substitutional N at the O site in a-InGaZnO with In:Ga:Zn = 3:1:1, at an O site originally bonded to Zn at 1.92 Å, In at 2.06 Å, In at 2.08 Å; HSE06 (remark: a learned potential made the glass; not checked against measurements, and a related check on crystals missed; a single hole may be bound too weakly; one site in one model); correlation energy U 0.11 eV
oxygen interstitial (O_i) in amorphous In-Zn oxide with In:Zn = 1:2, at a site where it rests at charge 0 as a peroxide ion, with O bonded to Zn at 1.97 Å, In at 2.09 Å, and O bonded to Zn at 2.06 Å, Zn at 2.12 Å, Zn at 2.18 Å; HISS (remark: a learned potential made the glass; not checked against measurements, and a related check on crystals missed; a single hole may be bound too weakly; one site in one model; a lower form of another sort isn't counted); correlation energy U -0.74 eV
H_i near the SiO₂/4H-SiC interface on the polar c-plane faces, 4.1 Å into the amorphous SiO2 from interface 2, the C face, (000-1), of 4H-SiC against SiO2, bonded to 1 O at charge +1, bonded to 1 Si at charge -1; TASK (remark: one site in one model; the same calculation in HSE06 missed its lab check); effective correlation energy U_eff at charge state 0 -0.67 eV
amorphous indium gallium oxide (In:Ga = 2:1) with self-trapped holes forming a peroxide defect of charge +2, on atoms within a few Å of an O site at the top of the valence band, originally bonded to Ga at 1.82 Å, In at 2.11 Å, In at 2.25 Å; r²SCAN (remark: a learned potential made the glass; not checked against measurements, and a related check on crystals missed; a single hole may be bound too weakly; one site in one model); correlation energy U -0.06 eV
N occupying the oxygen site in a-InGaZnO₄ cooled from the melt at 270 K/ps, at an O site originally bonded to Ga at 1.90 Å, Zn at 1.98 Å, Zn at 2.05 Å, In at 2.19 Å; HSE06 (relaxed in HSE06) (remark: a learned potential made the glass; not checked against measurements, and a related check on crystals missed; one site in one model); correlation energy U -0.05 eV
interstitial molecular O₂ in amorphous indium zinc oxide (In:Zn = 1:1), at a site beside a void where it rests at charge 0 as a triplet O2 molecule, with O bonded to In at 2.39 Å, and O bonded to In at 2.64 Å; r²SCAN (remark: a learned potential made the glass; not checked against measurements, and a related check on crystals missed; one site in one model); correlation energy U 0.29 eV
Si dangling bond (backed by three Si) near the interface of HfO2/SiO2 on Si(001) (model 2), 0.6 Å into the Si from interface 4, the lower (001) face of Si against SiO2; HSE06 (remark: one site in one model; this method failed its lab check); effective correlation energy U_eff at charge state 0 0.94 eV
a Ga vacancy near the interface of pseudomorphic Al0.5Ga0.5N on GaN(0001), 6.0 Å into the Al0.5Ga0.5N from interface 2, the N face, (000-1), of GaN against Al0.5Ga0.5N, at a site bonded to 4 N; TASK (remark: one site in one model; a nearby site is lower; a lower state of another sort isn't counted; the same calculation in HSE06 missed its lab check); effective correlation energy U_eff at charge state -2 0.36 eV
interstitial molecular O₂ in amorphous gallium zinc oxide (Ga:Zn = 5:1), at a site beside a void where it rests at charge 0 as a triplet O2 molecule, with O bonded to no metal, and O bonded to no metal; HISS (remark: a learned potential made the glass; not checked against measurements, and a related check on crystals missed; one site in one model); correlation energy U 0.24 eV
O vacancy in the vicinity of the a-InGaZnO₄/a-SiO₂ interface, 0.1 Å into the amorphous SiO2 from interface 2, at a site bonded to 2 In + 1 Si; HISS (remark: one site in one model; a nearby site is lower; a lower state of another sort isn't counted; the same calculation in HSE06 missed its lab check); effective correlation energy U_eff at charge state +1 -1.19 eV
self-trapped holes (a peroxide at charge +2) in amorphous In-Ga-Zn oxide (In:Ga:Zn = 1:4:1), on atoms within a few Å of an O site at the top of the valence band, originally bonded to Ga at 1.80 Å, In at 2.07 Å, Zn at 2.09 Å; HSE06 (relaxed in HSE06) (remark: a learned potential made the glass; not checked against measurements, and a related check on crystals missed; one site in one model; includes a lasting rearrangement of the glass); correlation energy U -1.10 eV
self-trapped holes (a peroxide at charge +2) in amorphous In-Ga-Zn oxide (In:Ga:Zn = 2:1:1), on atoms within a few Å of an O site at the top of the valence band, originally bonded to Ga at 1.88 Å, Zn at 1.88 Å, Zn at 1.91 Å; HISS (remark: a learned potential made the glass; not checked against measurements, and a related check on crystals missed; a single hole may be bound too weakly; one site in one model); correlation energy U -1.09 eV